crystal  case  functional  remark  relative energy with respect to the ferroelectric Pca2_1 film [meV per formula unit]
La-doped monoclinic ZrO2 (P21/c) with La on 12.5% of cation sites and charge-compensating vacancies on 3.12% of O sites  clamped to the polar phase's (001) plane at 0% biaxial strain, in its own lowest orientation, one quasi-random Zr28La4O62 cell  HSE06 on r2SCAN+rVV10 geometries  not checked against measurements; the polar phase is strongly distorted  -13.8
polar o-phase of ZrO2 (Pca2₁)  clamped to the polar phase's (101) plane at 0% biaxial strain, in its own lowest orientation  PBEsol  not checked against measurements  0.0
vacancy-compensated Mg-doped ZrO2 in the antipolar Pbca structure, 6.25% Mg on cation sites, 3.12% V_O on O sites  clamped to the polar phase's (001) plane at 0% biaxial strain, in its own lowest orientation, one quasi-random Zr30Mg2O62 cell  HSE06 on r2SCAN+rVV10 geometries  not checked against measurements; the polar phase is strongly distorted  -1.8
vacancy-compensated Sc-doped HfO2 in the antipolar Pbca structure, 6.25% Sc on cation sites, 1.56% V_O on O sites  clamped to the polar phase's (001) plane at +2% biaxial strain, in its own lowest orientation, one quasi-random Hf30Sc2O63 cell  HSE06 on r2SCAN+rVV10 geometries  not checked against measurements  -14.6
strontium-doped Hf0.5Zr0.5O2 in the polar Pca2_1 phase, Sr on 3.12% of cation sites with compensating V_O on 1.56% of O sites  clamped to the polar phase's (111) plane at -2% biaxial strain, in its own lowest orientation, one quasi-random Zr16Hf15SrO63 cell  r2SCAN+rVV10  not checked against measurements  0.0
Er-doped monoclinic HfO2 (P21/c) with Er on 6.25% of cation sites and charge-compensating vacancies on 1.56% of O sites  clamped to the polar phase's (001) plane at -2% biaxial strain, in its own lowest orientation, one quasi-random Hf30Er2O63 cell  LDA  not checked against measurements  -22.7
Ba-doped monoclinic Hf0.5Zr0.5O2 (P21/c) with Ba on 3.12% of cation sites and charge-compensating vacancies on 1.56% of O sites  clamped to the polar phase's (001) plane at 0% biaxial strain, in its own lowest orientation, one quasi-random Zr16Hf15BaO63 cell  r2SCAN+rVV10  not checked against measurements  -19.4
vacancy-compensated Gd-doped HfO2 in the antipolar Pbca structure, 6.25% Gd on cation sites, 1.56% V_O on O sites  clamped to the polar phase's (111) plane at -1% biaxial strain, in its own lowest orientation, one quasi-random Hf30Gd2O63 cell  HSE06 on r2SCAN+rVV10 geometries  not checked against measurements  -11.1
Pca2₁ HfO2 with 6.25% Ti on the cation sites  clamped to the polar phase's (001) plane at +2% biaxial strain, in its own lowest orientation, one quasi-random Hf30Ti2O64 cell  PBEsol  not checked against measurements  -11.7
O-deficient monoclinic ZrO2 (P21/c) with 3.12% of O sites vacant and uncompensated  clamped to the polar phase's (111) plane at 0% biaxial strain, in its own lowest orientation, Zr32O62 cell  r2SCAN+rVV10  not checked against measurements; the monoclinic phase is strongly distorted  48.3
vacancy-compensated La-doped HfO2 in the antipolar Pbca structure, 12.5% La on cation sites, 3.12% V_O on O sites  clamped to the polar phase's (111) plane at 0% biaxial strain, in its own lowest orientation, one quasi-random Hf28La4O62 cell  r²SCAN  not checked against measurements  -0.7
antipolar orthorhombic (Pbca) Hf0.5Zr0.5O2 with Zn on 3.12% of the cation sites and compensating vacancies on 1.56% of the O sites  clamped to the polar phase's (111) plane at 0% biaxial strain, in its own lowest orientation, one quasi-random Zr16Hf15ZnO63 cell  r2SCAN+rVV10  not checked against measurements  -10.7
polar o-Hf0.5Zr0.5O2 co-doped on the cation sublattice with Y (6.25%) and Ta (6.25%)  clamped to the polar phase's (001) plane at 0% biaxial strain, in its own lowest orientation, one quasi-random Hf14Zr14Y2Ta2O64 cell  LDA  not checked against measurements  0.0
Sn:Hf0.5Zr0.5O2 in the antipolar Pbca phase, 6.25 cation% Sn  clamped to the polar phase's (111) plane at +2% biaxial strain, in its own lowest orientation, one quasi-random Hf15Zr15Sn2O64 cell  r²SCAN  not checked against measurements  10.5
tetragonal (P42/nmc) ZrO2 with Er on 6.25% of the cation sites and compensating vacancies on 1.56% of the O sites  clamped to the polar phase's (111) plane at -2% biaxial strain, in its own lowest orientation, one quasi-random Zr30Er2O63 cell  PBEsol  the same calculation in r2SCAN+rVV10 missed its lab check  -17.1
polar orthorhombic (Pca21) Hf0.5Zr0.5O2 with Sc on 12.5% of the cation sites and compensating vacancies on 3.12% of the O sites  clamped to the polar phase's (111) plane at -2% biaxial strain, in its own lowest orientation, one quasi-random Hf14Zr14Sc4O62 cell  LDA  not checked against measurements; the polar phase is strongly distorted; the best-oriented polar phase is strongly distorted  -0.2
monoclinic (P21/c) ZrO2 with uncompensated vacancies on 1.56% of the O sites  clamped to the polar phase's (111) plane at 0% biaxial strain, in its own lowest orientation, Zr32O63 cell  HSE06 on r2SCAN+rVV10 geometries  not checked against measurements; the monoclinic phase is strongly distorted  20.4
vacancy-compensated La-doped ZrO2 in the antipolar Pbca structure, 6.25% La on cation sites, 1.56% V_O on O sites  clamped to the polar phase's (001) plane at +1% biaxial strain, in its own lowest orientation, one quasi-random Zr30La2O63 cell  r2SCAN+rVV10  not checked against measurements  -9.5
antipolar orthorhombic (Pbca) HfO2 with Y on 6.25% of the cation sites and Nb on 6.25% of the cation sites  clamped to the polar phase's (001) plane at +2% biaxial strain, in its own lowest orientation, one quasi-random Hf28Y2Nb2O64 cell  LDA  not checked against measurements  -24.8
polar orthorhombic (Pca21) ZrO2 with Lu on 6.25% of the cation sites and compensating vacancies on 1.56% of the O sites  clamped to the polar phase's (111) plane at +2% biaxial strain, in its own lowest orientation, one quasi-random Zr30Lu2O63 cell  PBEsol  not checked against measurements  0.0
Ce:ZrO2 in the antipolar Pbca phase, 12.5 cation% Ce  clamped to the polar phase's (111) plane at 0% biaxial strain, in its own lowest orientation, one quasi-random Zr28Ce4O64 cell  HSE06 on r2SCAN+rVV10 geometries  not checked against measurements  3.4
antipolar o-HfO2 (Pbca) with uncompensated V_O on 3.12% of O sites  clamped to the polar phase's (111) plane at 0% biaxial strain, in its own lowest orientation, Hf32O62 cell  PBEsol  not checked against measurements  -17.5
antipolar orthorhombic (Pbca) HfO2 with Ca on 6.25% of the cation sites and compensating vacancies on 3.12% of the O sites  clamped to the polar phase's (111) plane at +2% biaxial strain, in its own lowest orientation, one quasi-random Hf30Ca2O62 cell  HSE06 on r2SCAN+rVV10 geometries  not checked against measurements  -6.9
monoclinic (P21/c) HfO2 with Al on 6.25% of the cation sites and Ta on 6.25% of the cation sites  clamped to the polar phase's (001) plane at -2% biaxial strain, in its own lowest orientation, one quasi-random Hf28Al2Ta2O64 cell  LDA  not checked against measurements  -46.3
beryllium-doped HfO2 in the polar Pca2_1 phase, Be on 3.12% of cation sites with compensating V_O on 1.56% of O sites  clamped to the polar phase's (111) plane at +2% biaxial strain, in its own lowest orientation, one quasi-random Hf31BeO63 cell  r²SCAN  not checked against measurements  0.2
antipolar orthorhombic (Pbca) HfO2 with Lu on 6.25% of the cation sites and compensating vacancies on 1.56% of the O sites  clamped to the polar phase's (111) plane at +2% biaxial strain, in its own lowest orientation, one quasi-random Hf30Lu2O63 cell  PBEsol  not checked against measurements  -8.4
antipolar orthorhombic (Pbca) Hf0.5Zr0.5O2 with Er on 6.25% of the cation sites and compensating vacancies on 1.56% of the O sites  clamped to the polar phase's (001) plane at 0% biaxial strain, in its own lowest orientation, one quasi-random Hf15Zr15Er2O63 cell  PBEsol  not checked against measurements  -8.8
La-doped monoclinic HfO2 (P21/c) with La on 6.25% of cation sites and charge-compensating vacancies on 1.56% of O sites  clamped to the polar phase's (001) plane at -2% biaxial strain, in its own lowest orientation, one quasi-random Hf30La2O63 cell  LDA  not checked against measurements  -10.7
monoclinic (P21/c) HfO2 with Ti on 12.5% of the cation sites  clamped to the polar phase's (001) plane at 0% biaxial strain, in its own lowest orientation, one quasi-random Hf28Ti4O64 cell  r2SCAN+rVV10  not checked against measurements  -44.4
monoclinic (P21/c) Hf0.5Zr0.5O2 with Be on 3.12% of the cation sites and compensating vacancies on 1.56% of the O sites  clamped to the polar phase's (111) plane at -2% biaxial strain, in its own lowest orientation, one quasi-random Zr16Hf15BeO63 cell  r2SCAN+rVV10  not checked against measurements; the monoclinic phase is strongly distorted  0.7
indium-doped ZrO2 in the polar Pca2_1 phase, In on 6.25% of cation sites with compensating V_O on 1.56% of O sites  clamped to the polar phase's (111) plane at +2% biaxial strain, in its own lowest orientation, one quasi-random Zr30In2O63 cell  PBEsol  not checked against measurements  0.0
neodymium-doped ZrO2 in the polar Pca2_1 phase, Nd on 6.25% of cation sites with compensating V_O on 1.56% of O sites  clamped to the polar phase's (001) plane at 0% biaxial strain, in its own lowest orientation, one quasi-random Zr30Nd2O63 cell  r2SCAN+rVV10  not checked against measurements  0.0